Simulation summary

Calculations on acetylacetone (enol) adsorbed on TiN(111), with a full layer of NH in the places of the next N (1.08 intact molecules per nm²) with r2SCAN+rVV10 (remark: not checked against measurements; an idealized termination) yield a binding energy to the surface (negative if bound) of -0.63 eV. With RPBE//rev-vdW-DF2, we obtain for atomic Br adsorbed on Mo(321) (remark: the same calculation in rev-vdW-DF2 missed its lab check) a ΔE$_{ads}$ (negative for stable adsorption) of -3.80 eV and a formation energy referenced to gas-phase HBr and H$_{2}$ of -2.20 eV. Calculations on Cu(111) with adsorbed AlH$_{3}$(N(CH$_{3}$)$_{3}$) with rev-vdW-DF2 (remark: this method missed its lab check) yield a ΔE$_{ads}$ (negative for stable adsorption) of -1.56 eV and a formation energy relative to Al(s), CH$_{4}$(g), NH$_{3}$(g) and H$_{2}$(g) of 1.05 eV. Calculations on DMAC on F-capped Si(111) (one F per top Si) (0.87 intact molecules per nm²) with r2SCAN+rVV10 (remark: not checked against measurements; an idealized termination; counts from the monomer, though the vapour can be largely dimers; at best metastable, as a reacted form is lower in r2SCAN+rVV10) yield a binding energy to the surface (negative if bound) of -0.48 eV. Calculations on atomic S adsorbed on hydroxylated monoclinic HfO2(-111), with 2.3 terminal OH and 2.3 bridging OH per nm² (coverage of 0.76 nm⁻²) with r2SCAN+rVV10 (remark: not checked against measurements; a bond of the surface opens) yield a binding energy to the surface (negative if bound) of -2.26 eV. Calculations on SiH$_{4}$ precursor or reactant on a fluorinated monoclinic ZrO$_{2}$($\bar{1}$11) surface with 18.0 fluorine atoms per nm² (0.75 intact molecules per nm²) with RPA@PBEsol//r2SCAN+rVV10 (remark: not checked against measurements; the surface is metastable, as it has a lower form) yield a binding energy to the surface (negative if bound) of -0.22 eV. Calculations on pyrrole adsorbed on β-Si3N4(0001) with 6.0 F and 6.0 NH per nm² (coverage 0.67 per nm², intact) with RPBE-D3//r2SCAN+rVV10 (remark: not checked against measurements) yield a binding energy to the surface (negative if bound) of -0.41 eV. With r2SCAN+rVV10//rev-vdW-DF2, we obtain for NH$_{3}$ adsorbed on Rh(111) with a precoverage of 7.9 NH nm⁻² (simulation cell of 1.01 nm² in the surface plane) (remark: the same calculation in rev-vdW-DF2 missed its lab check on clean surfaces; the slab's lower magnetic state isn't used) a ΔE$_{ads}$ (negative for stable adsorption) of -0.37 eV. Calculations on RuO$_{4}$ adsorbed on the α-cristobalite SiO$_{2}$ (101) surface with 2.4 OSiMe3 nm⁻² and 2.4 OH nm⁻² (0.61 intact molecules per nm²) with RPA+rSE@PBEsol//r2SCAN+rVV10 (remark: not checked against measurements; one of several forms of this termination; at best metastable, as a reacted form is lower in r2SCAN+rVV10) yield a binding energy to the surface (negative if bound) of -0.57 eV. Calculations on Al2Me6 adsorbed on hydroxylated α-Al2O3(0001), with 15.3 bridging OH per nm² (0.73 intact molecules per nm²) with HSE06-D3//r2SCAN+rVV10 (remark: not checked against measurements; partly dissociated, with a bond stretched by over 18%) yield a binding energy to the surface (negative if bound) of -1.56 eV. With RPBE-D3//r2SCAN+rVV10, we obtain for BuNH2 adsorbed on bare Cu2O(111) (0.81 intact molecules per nm²) a binding energy to the surface (negative if bound) of -2.15 eV. Calculations on atomic H adsorbed on bare rutile GeO2(110) (coverage 0.93 per nm²) with r2SCAN+rVV10 (remark: not checked against measurements; a self-trapped state could be lower; the gap nearly closes, so it's sensitive to the cell and method; depends on the slab's thickness) yield a binding energy to the surface (negative if bound) of -2.60 eV and an adsorption energy per half H$_{2}$ molecule consumed, free H$_{2}$ as reference of -0.26 eV. Calculations on Al(N(CH3)2)2(Me-amd) adsorbed on Al-terminated RuAl(100) (Me-amd: N,N'-dimethylacetamidinate) with RPBE//rev-vdW-DF2 (remark: the same calculation in rev-vdW-DF2 missed its lab check) yield a ΔE$_{ads}$ (negative for stable adsorption) of -0.66 eV and a formation energy relative to Al(s), CH$_{4}$(g), NH$_{3}$(g) and H$_{2}$(g) of 8.07 eV. With r2SCAN+rVV10//rev-vdW-DF2, we obtain for SiI$_{3}$N(C(CH$_{3}$)(NCH(CH$_{3}$)$_{2}$))(CH(CH$_{3}$)$_{2}$)* on Co/Si-terminated CoSi(100) (remark: the same calculation in rev-vdW-DF2 missed its lab check; an adsorbate has partly split; a lower, chelated state may have been missed; the slab's lower magnetic state isn't used) a ΔE$_{ads}$ (negative for stable adsorption) of -2.73 eV and a formation energy w.r.t. CH$_{4}$(g), NH$_{3}$(g), SiH$_{4}$(g), HI(g) and H$_{2}$(g) of 2.18 eV. Calculations on cyclo[C(CH3)CH2CH2CH2CH] adsorbed on Sc/Si-terminated ScSi(010) (axes c < a < b) with RPBE//rev-vdW-DF2 (remark: the same calculation in rev-vdW-DF2 missed its lab check; the program warned about an electronic state) yield a ΔE$_{ads}$ (negative for stable adsorption) of 0.15 eV and a formation energy referenced to gas-phase CH$_{4}$ and H$_{2}$ of 6.12 eV. With RPBE//rev-vdW-DF2, we obtain for the H$_{2}$O/Ni(111) adsorption system (remark: the same calculation in rev-vdW-DF2 missed its lab check) a ΔE$_{ads}$ (negative for stable adsorption) of -0.05 eV.